Crystal  Symmetry  Case  Method  Result
ZrTa2N  P4/nmm  -  r²SCAN  a 3.323 Å; unit cell dimension c 11.15 Å; ρ 12.60 g/cm3; mean NN distance 2.306 Å; shortest interatomic distance 2.094 Å
Ga2Te3  I41md  Sb substituting for Te (2-fold site), 1 in 18  HSE  a 7.757 Å; unit cell dimension c 11.99 Å; mean distance between the dopant and its 2 nearest neighbours 2.642 Å; lattice volume change on a per-atom basis -0.073 %
Ba3SiO5  I4/mcm  Au substituting for Si, 1 in 4  r²SCAN  a 7.308 Å; unit cell dimension c 11.68 Å; mean distance between the dopant and its 4 nearest neighbours 1.981 Å; lattice volume change on a per-atom basis 3.896 %
Fe3Si  Fm-3m  Mo substituting for Fe (next to 8 Fe), 1 in 24  r²SCAN  a 5.636 Å; mean distance between the dopant and its 8 nearest neighbours 2.476 Å; lattice volume change on a per-atom basis 0.665 %
Cd4Se3Te  Amm2  -  r²SCAN  a 4.419 Å; b-axis lattice constant 8.832 Å; unit cell dimension c 12.46 Å
B5P2As2Sb  R3m  Si substituting for As (site 2 of 2), 1 in 6  r²SCAN  a 3.372 Å; unit cell dimension c 41.57 Å; mean distance between the dopant and its 4 nearest neighbours 2.042 Å; lattice volume change on a per-atom basis -0.625 %
L12 Pt3Ag  Pm-3m  yttrium-for-silver substitution, 25% Y-doped  r²SCAN  a 4.004 Å; mean distance between the dopant and its 12 nearest neighbours 2.858 Å; lattice volume change on a per-atom basis 2.718 %
ε-indium monoselenide  P-6m2  scandium-for-selenium substitution (site 2 of 2), 1 in every 16 substituted  r2SCAN+rVV10  a 4.019 Å; unit cell dimension c 16.45 Å; mean distance between the dopant and its 3 nearest neighbours 2.801 Å; lattice volume change on a per-atom basis -2.255 %